Crystal  Symmetry  Case  Theory  Remark  Result
wurtzite gallium nitride  #186  manganese substituting for gallium next to a nitrogen interstitial, charge -1, spin 2, about Cs symmetry, nucleus: N with 1 N at 1.41 Å, 2 Ga at 1.85 to 2.02 Å and 1 Mn at 1.92 Å, part of the defect, 1.92 Å from the atom with the most spin, mean of 2 alike  HSE06  -  isotropic ¹⁴N hyperfine coupling a -1.09 MHz; axial ¹⁴N hyperfine coupling b (A∥ = a + 2b) -2.09 MHz; quadrupole coupling eQVzz/h of ¹⁴N 3.61 MHz; field-gradient asymmetry η 0.86; net spin on the atom (in its Voronoi cell) -0.115 electrons; net s spin on the atom (in its PAW sphere) -0.004 electrons
reaction 3 HfCpCl3(g) + 21/4 N2H4(g) → Hf3N4(s) + 3 CpH(g) + 3/2 H2(g) + 9/4 N2(g) + 9 HCl(g) + 2 NH3(g)  -  -  r2SCAN+rVV10//rev-vdW-DF2  this method missed its lab check, putting depositions too far uphill  electronic reaction energy 2.42 eV; reaction free energy with each gas at 1 bar (200 °C) -5.01 eV; reaction free energy with each gas at 1 bar (300 °C) -6.18 eV; reaction free energy with each gas at 1 bar (400 °C) -7.37 eV
N on O's site with added H near the interface of amorphous SiO2 on amorphous InGaZnO4  -  6.3 Å into the amorphous InGaZnO4 from interface 2  HISS  one site in one model; a metastable level in HSE06; the passivant doesn't stay bonded at the defect; includes a wider rearrangement of the stack; an unsure charge correction; the same calculation in HSE06 missed its lab check  transition level above valence band of amorphous InGaZnO4 (+6/+5) 2.46 eV; transition level above valence band of amorphous InGaZnO4 (+4/+3) 2.27 eV; transition level above valence band of amorphous InGaZnO4 (+3/+2) 2.43 eV
hydroxylated (0001) surface of hexagonal La₂O₃ with 10.0 OH groups per square nanometer  -  band of the O-H stretch of OH bonded to three La (the higher in wavenumber of 2 such; 3 modes per cell) at the reacting site before the step O-H* + MoO2Cl2 → O-MoO2Cl* + HCl, cell area 1.2 nm²  r2SCAN+rVV10  one of several forms of this termination  mean length of the stretching bonds 0.961 Å; Cartesian force constant between the bond's two atoms (along the bond) 50.4 eV/Å²